AlGaN₂ (space group R3̄m, no. 166) by PBEsol => elastic constant C33 588.4 GPa, elastic constant C44 146.3 GPa, Poisson's ratio (Hill average) 0.211, longitudinal speed of sound in a polycrystal 9.104 km/s, transverse speed of sound in a polycrystal 5.508 km/s, elastic Debye temperature 876.3 K
tetragonal barium dioxide (space group I4/mmm, no. 139) by LDA => elastic constant C33 187.8 GPa, elastic constant C44 31.41 GPa, Poisson's ratio (Hill average) 0.292, longitudinal speed of sound in a polycrystal 5.008 km/s, transverse speed of sound in a polycrystal 2.715 km/s, elastic Debye temperature 360.2 K